Computed values

crystal; space group; system; theory; remark; result
(101) tetragonal GaRu3Ti2 surface; P4/mmm; 11.5 Å film; vdW-DF-C09; -; DOS near E_F (about ±0.2 eV) 0.508 states/eV per atom
MgAuSb; F-43m; (110) surface, 9.1 Å film; DFT-PBEsol; -; DOS near E_F (about ±0.2 eV) 0.187 states/eV per atom
trigonal TaZr2SiC4; P3m1; -; DFT-PBEsol; -; "DOS near E_F (about ±0.2 eV) 0.385 states/eV per atom; G_VRH 50.62 GPa; Hill Young's modulus E_H 138.2 GPa; elastic modulus C11 258.2 GPa; elastic modulus C12 115.5 GPa; elastic modulus C13 122.0 GPa"
(110) tetragonal AgMgSr2 surface; P4/mmm; 11.1 Å film; mBEEF; doubtful; DOS near E_F (about ±0.2 eV) 0.805 states/eV per atom